DFT results

We ran hybrid DFT (HSE06) on CaCrF5 in Immm, No. 71 and found that its calculated minimum vertical gap between the valence and conduction bands is 5.30 eV.
We ran hybrid DFT (HSE06) on ZnMoF5 in P21/c, No. 14 and found that its calculated minimum vertical gap between the valence and conduction bands is 3.79 eV.
When C3H5N3O4S in P-1, No. 2 is calculated with r2SCAN+rVV10, the calculated minimum vertical gap between the valence and conduction bands is 5.00 eV.
When Tl2ScInF6 in R-3 is calculated with hybrid DFT (HSE06), the calculated minimum vertical gap between the valence and conduction bands is 4.08 eV, the calculated SOC-corrected band gap is 3.26 eV and the calculated min. direct gap (incl. SOC) is 3.91 eV.
When ZrVO4F in C2/m is calculated with DFT (r2SCAN), the calculated minimum vertical gap between the valence and conduction bands is 3.22 eV.
When C17H14Cl2O4 in P-1, No. 2 is calculated with hybrid DFT (HSE06), the calculated minimum vertical gap between the valence and conduction bands is 5.04 eV and the calculated SOC-corrected band gap is 5.00 eV.
When In3ZrF7 in P1, No. 1 is calculated with hybrid DFT (HSE06), the calculated minimum vertical gap between the valence and conduction bands is 3.26 eV and the calculated SOC-corrected band gap is 2.72 eV.
When CaSc2HfS6 in R3, No. 146 is calculated with hybrid DFT (HSE06), the calculated minimum vertical gap between the valence and conduction bands is 2.87 eV, the calculated SOC-corrected band gap is 2.83 eV and the calculated min. direct gap (incl. SOC) is 2.85 eV.
We ran hybrid DFT (HSE06) on SrCaCdP2 in Cmc21, No. 36 and found that its calculated minimum vertical gap between the valence and conduction bands is 1.88 eV and its calculated SOC-corrected band gap is 1.74 eV.
When CsNaZnCl4 in P21/m, No. 11 is calculated with hybrid DFT (HSE06), the calculated minimum vertical gap between the valence and conduction bands is 5.98 eV and the calculated SOC-corrected band gap is 5.97 eV.
When MgBeSe2 in I-42d, No. 122 is calculated with hybrid DFT (HSE06), the calculated minimum vertical gap between the valence and conduction bands is 3.65 eV, the calculated SOC-corrected band gap is 3.52 eV and the calculated min. direct gap (incl. SOC) is 3.52 eV.
When Rb4Mo5O15(SeO3)2·2H2O in C2, No. 5 is calculated with hybrid DFT (HSE06), the calculated minimum vertical gap between the valence and conduction bands is 4.12 eV and the calculated SOC-corrected band gap is 4.11 eV.
We ran hybrid DFT (HSE06) on AuAsSe in Pca21, No. 29 and found that its calculated minimum vertical gap between the valence and conduction bands is 1.03 eV, its calculated SOC-corrected band gap is 0.72 eV and its calculated min. direct gap (incl. SOC) is 0.96 eV.
We ran hybrid DFT (HSE06) on BeSiAsP in Cc and found that its calculated minimum vertical gap between the valence and conduction bands is 1.71 eV and its calculated SOC-corrected band gap is 1.66 eV.
We ran hybrid DFT (HSE06) on LaMgB3O7 in Cmme, No. 67 and found that its calculated minimum vertical gap between the valence and conduction bands is 6.10 eV and its calculated SOC-corrected band gap is 6.09 eV.
We ran r2SCAN+rVV10 on BiUS4 in P2/m, No. 10 and found that its calculated minimum vertical gap between the valence and conduction bands is 1.14 eV and its calculated SOC-corrected band gap is 0.86 eV.